Calculated properties

formula; symmetry; case; functional; result
CuNi2AuIn2; Cmmm, No. 65; -3% uniaxial strain parallel to [001]; DFT (PBEsol); volume 16.8 Å³/atom
Mg2Cd2S2TeSe; P4/mmm, No. 123; -; PET-MAD-S 1.6 (machine-learned potential); volume 22.1 Å³/atom
Cs2Rb2KCuSb2; R-3m, No. 166; (10-10) biaxial strain, ε = -2%; HSE06 hybrid DFT; calculated bandgap 1.40 eV
Hf3VCo4; P4/mmm, No. 123; -; DFT (PBEsol); volume 14.2 Å³/atom
V3Fe2Co3; Pm, No. 6; -; SevenNet-l3i5 (machine-learned potential); E_form -0.10 eV/atom
Cd3BeS2Te2; Pm; +1.5% biaxial strain in the (001) plane; HSE06 hybrid DFT; "a-axis length 7.404 Å; lattice constant b 4.292 Å; unit-cell parameter c 7.386 Å; crystallographic density D_x 5.037 g/cc; mean NN distance 2.427 Å; minimum first-shell distance around Te 2.448 Å"
Mg2Ta2O7; C2/m, No. 12; -; r2SCAN meta-GGA; electron effective mass m* 1.81 m₀
RhBiSe; P213, No. 198; (111) biaxial strain, ε = +1%; r2SCAN meta-GGA; "strain energy 2.395 meV/atom; mean in-plane stress (negative in compression) 1.860 GPa"
ZrCrSb; Pnma; -0.8% uniaxial strain along [010]; r2SCAN meta-GGA; "a-axis length 6.985 Å; lattice constant b 4.112 Å; unit-cell parameter c 8.317 Å; crystallographic density D_x 7.367 g/cc; mean NN distance 2.767 Å; minimum first-shell distance around Cr 2.691 Å"
strontium trisulfide (SrS3); Aea2, No. 41; -; DFT (PBEsol); calculated E_g (direct) 0.859 eV
TaNbAsO7F; Amm2; on the lattice of TaNbSbO7F; r2SCAN meta-GGA; "mean NN distance 1.938 Å; mean distance between the arsenic site and the 6 closest atoms 1.927 Å"
V2ReS6; Cm, No. 8; -1.5% uniaxial strain parallel to [010]; r2SCAN+D3(BJ); "maximum distance from V to its first-shell neighbors 2.341 Å; mean transverse normal strain 0.333 %"